DFT results

| crystal | functional | remark | adsorption energy at the step's foot, from the free atom (negative if bound) [eV] |
|---|---|---|---|
| stepped Cu(100) surface with a single Ru adatom at a close-packed step | GGA-PBEsol | the same calculation in r2SCAN+rVV10 missed its lab check on metal adatoms; the adatom is metastable, as it's lower once it enters or rearranges the surface | -5.169 |